DFT results

| compound | space group | method | phonon energy at 50% accumulation of the 77 K electrical resistivity [meV] |
|---|---|---|---|
| HfNi2Si2 | I4/mmm | DFT (r2SCAN) | 15 |
| SrPtSi3 | I4mm, #107 | PBEsol + spin-orbit coupling | 15 |
| YPd3S4 | Pm-3n | DFT (r2SCAN) | 9.6 |
| SmIr2Ge2 | P4/nmm, #129 | DFT (r2SCAN) | 8.2 |
| HoRh2Ge2 | I4/mmm, #139 | DFT (r2SCAN) | 11 |
| CaMg2Zn9 | R-3m, #166 | DFT (r2SCAN) | 13 |
| Y4PSe2S | P2/m, #10 | DFT (r2SCAN) | 15 |
| C15 YIr2 | Fd-3m | PBEsol + spin-orbit coupling | 11 |
| Mg4Ir2GeSi | P-6m2, #187 | DFT (r2SCAN) | 12 |
| L12 LaSn3 | Pm-3m, #221 | DFT (r2SCAN) | 6.8 |
| La6Mg23C | Fm-3m, #225 | DFT (r2SCAN) | 11 |
| Sr2Cu6P5 | I4/mmm, #139 | DFT (r2SCAN) | 8.1 |
| Ba3Mg3In8 | Immm, #71 | DFT (r2SCAN) | 9.0 |
| fluorite-type AuGa2 | - | PBEsol + spin-orbit coupling | 7.4 |
| Hf | P63/mmc, #194 | PBEsol + spin-orbit coupling | 10 |
| Zr4N5 | C2/m | DFT (r2SCAN) | 17 |